Simulation summary

A slab model of the (110) surface of MgZrPd2 (about 9 Å thick, with Sn for the outermost Mg) was studied in LDA (remark: doubtful), where its electronic DOS in a window of about ±0.2 eV centered on the Fermi energy equals 0.701 states/eV per atom.

The (10-10) surface of ScTi2Zn6 in P6/mmm (19.1 Å film) was studied in PBEsol, where its electronic DOS in a window of about ±0.2 eV centered on the Fermi energy equals 0.958 states/eV per atom.

Within PBEsol, the (100) Ni4Zn surface in I4/m (8.3 Å film) is found to have an electronic DOS in a window of about ±0.2 eV centered on the Fermi energy of 1.447 states/eV per atom, a near-EF spin polarization of -66.97 % and a largest single-site spin moment (m_max) of 0.672 μ_B.

The (10-10) surface of La6RhCo in R-3 (9.7 Å film) was studied in PBEsol, where its electronic DOS in a window of about ±0.2 eV centered on the Fermi energy equals 1.267 states/eV per atom.

A slab model of the (001) surface of Ti2Nb (about 13 Å thick, with Zr for the outermost Ti) was studied in MGGAC, where its electronic DOS in a window of about ±0.2 eV centered on the Fermi energy equals 1.497 states/eV per atom.

Within PBEsol, the (010) Se surface in Cmcm (7.8 Å film) (remark: doubtful) is found to have an electronic DOS in a window of about ±0.2 eV centered on the Fermi energy of 0.519 states/eV per atom.

ScZr7 in Immm was studied in PBEsol, where its electronic DOS in a window of about ±0.2 eV centered on the Fermi energy equals 0.796 states/eV per atom, its isotropic shear modulus μ (Hill approximation) equals 43.00 GPa, its Young's modulus (Voigt–Reuss–Hill average) equals 111.1 GPa, its isotropic Poisson ratio (VRH) equals 0.292, its longitudinal sound velocity vl (polycrystalline) equals 4.818 km s⁻¹ and its S-wave velocity of the polycrystalline material equals 2.611 km s⁻¹.

Within r2SCAN, the (10-10) surface of Ta4W5 in P-3m1 (15.7 Å film) is found to have an electronic DOS in a window of about ±0.2 eV centered on the Fermi energy of 0.798 states/eV per atom.

the (101) ordered NbW0.8Mo0.2 surface in P4/mmm (6.3 Å film) was studied in HISS, where its electronic DOS in a window of about ±0.2 eV centered on the Fermi energy equals 0.666 states/eV per atom.

Within PBEsol+D3(BJ), the (110) surface of SrGaBi in Pnma (8.4 Å film) is found to have an electronic DOS in a window of about ±0.2 eV centered on the Fermi energy of 0.226 states/eV per atom.

Within HSE06, a slab model of the (100) surface of Ta3Mo (about 9 Å thick ({110} on the underlying cubic axes)) is found to have an electronic DOS in a window of about ±0.2 eV centered on the Fermi energy of 0.708 states/eV per atom.

Within HSE06, the (101) FeBi2 surface in I4/mcm (8.7 Å film) is found to have an electronic DOS in a window of about ±0.2 eV centered on the Fermi energy of 0.399 states/eV per atom and a near-EF spin polarization of 10.77 %.

the (11-20) La2RhAs2 surface in P6_3/mmc (6.4 Å film) was studied in HSE06, where its electronic DOS in a window of about ±0.2 eV centered on the Fermi energy equals 0.626 states/eV per atom.

A slab model of the (001) surface of Fe4Co3 (about 10 Å thick ({100} on the underlying cubic axes), with Ru for the outermost Fe) was studied in WC, where its electronic DOS in a window of about ±0.2 eV centered on the Fermi energy equals 1.427 states/eV per atom, its near-EF spin polarization equals -18.82 % and its largest single-site spin moment (m_max) equals 2.741 μ_B.

Y3AlSe2 in Immm was studied in HSE12s, where its electronic DOS in a window of about ±0.2 eV centered on the Fermi energy equals 0.186 states/eV per atom.

the (001) BaIrAs2 surface in Cmcm (4.5 Å film) was studied in PBEsol, where its electronic DOS in a window of about ±0.2 eV centered on the Fermi energy equals 0.486 states/eV per atom.

Within r²SCAN+SOC, the (100) Y5PdTe4 surface in I4/m (9.5 Å film) (remark: doubtful) is found to have an electronic DOS in a window of about ±0.2 eV centered on the Fermi energy of 0.693 states/eV per atom.

Within r2SCAN, the (110) TiTaPtAl3 surface in Amm2 (8.2 Å film) is found to have an electronic DOS in a window of about ±0.2 eV centered on the Fermi energy of 0.602 states/eV per atom.

Within v2-sregTM, MnGaSn in I4/mmm is found to have an electronic DOS in a window of about ±0.2 eV centered on the Fermi energy of 0.456 states/eV per atom, a near-EF spin polarization of 32.49 % and a largest single-site spin moment (m_max) of 2.387 μ_B.

Within PBEsol, RuNiCu2 in R3m is found to have an electronic DOS in a window of about ±0.2 eV centered on the Fermi energy of 0.942 states/eV per atom, a mean Fermi velocity ⟨vF⟩ of 3.371 10⁵ m/s, an isotropic shear modulus μ (Hill approximation) of 88.77 GPa, a Young's modulus (Voigt–Reuss–Hill average) of 234.2 GPa, a single-crystal elastic constant C11 of 372.8 GPa and a single-crystal elastic constant C12 of 166.0 GPa.

the (100) WAg surface in Cmme (7.9 Å film) was studied in v2-sregTM, where its electronic DOS in a window of about ±0.2 eV centered on the Fermi energy equals 0.448 states/eV per atom.

Within PBEsol, the (001) surface of IrAl3 in Cmcm (16.9 Å film) is found to have an electronic DOS in a window of about ±0.2 eV centered on the Fermi energy of 0.319 states/eV per atom.

Within r2SCAN, Co in P6/mmm is found to have an electronic DOS in a window of about ±0.2 eV centered on the Fermi energy of 0.710 states/eV per atom, a mean Fermi velocity ⟨vF⟩ of 3.767 10⁵ m/s, a near-EF spin polarization of -64.28 % and a largest single-site spin moment (m_max) of 1.912 μ_B. In experiments on Co (phase not stated), the ordered moment is 1.71 μB (for Co, net of 3d and 4s parts, neutron diffraction).

Within PBEsol, the (10-10) Cu2Si surface in P-62m (15.9 Å film) is found to have an electronic DOS in a window of about ±0.2 eV centered on the Fermi energy of 0.275 states/eV per atom.

the (001) Au5Ag2 surface in C2/c (11.2 Å film) was studied in PBEsol, where its electronic DOS in a window of about ±0.2 eV centered on the Fermi energy equals 0.286 states/eV per atom.

ordered Sr0.5Ca0.5Ag in P4/mmm was studied in HLE17, where its electronic DOS in a window of about ±0.2 eV centered on the Fermi energy equals 0.878 states/eV per atom and its mean Fermi velocity ⟨vF⟩ equals 4.293 10⁵ m/s.

A slab model of the (100) surface of TiPd2Sn (about 8 Å thick ({110} on the underlying tetragonal axes), with Pt for the outermost Pd) was studied in HISS, where its electronic DOS in a window of about ±0.2 eV centered on the Fermi energy equals 0.579 states/eV per atom.

TaWMo2 in Imm2 was studied in PBEsol, where its electronic DOS in a window of about ±0.2 eV centered on the Fermi energy equals 0.430 states/eV per atom, its mean Fermi velocity ⟨vF⟩ equals 7.515 10⁵ m/s, its isotropic shear modulus μ (Hill approximation) equals 123.0 GPa, its Young's modulus (Voigt–Reuss–Hill average) equals 321.1 GPa, its isotropic Poisson ratio (VRH) equals 0.305 and its longitudinal sound velocity vl (polycrystalline) equals 5.493 km s⁻¹.

the (001) CaMg4Pd2 surface in P4_2/mnm (11.0 Å film) was studied in SCAN+rVV10, where its electronic DOS in a window of about ±0.2 eV centered on the Fermi energy equals 0.478 states/eV per atom.

Within PBEsol, the (100) CrSi surface in P4/nmm (10.5 Å film) is found to have an electronic DOS in a window of about ±0.2 eV centered on the Fermi energy of 0.656 states/eV per atom, a near-EF spin polarization of 4.72 % and a largest single-site spin moment (m_max) of 1.825 μ_B.

Within r2SCAN, the (11-20) BaPdP surface in P6_3/mmc (10.4 Å film) (remark: doubtful) is found to have an electronic DOS in a window of about ±0.2 eV centered on the Fermi energy of 0.730 states/eV per atom.

the (110) FeRh5Ga4 surface in P4/mmm (8.4 Å film) was studied in HSE06, where its electronic DOS in a window of about ±0.2 eV centered on the Fermi energy equals 0.324 states/eV per atom, its near-EF spin polarization equals -5.10 % and its largest single-site spin moment (m_max) equals 3.714 μ_B.